Calculated properties

Q: What does r²SCAN give for N on O's site in amorphous InGaZnO4 of low density (5.24 g/cm³) (at an O site originally bonded to Zn at 2.00 Å, In at 2.04 Å, In at 2.05 Å) (remark: a learned potential made the glass; not checked against measurements, and a related check on crystals missed; the RPA puts such levels lower in energy; one site in one model)?
A: The transition level below conduction band (+1/-1) is 0.52 eV.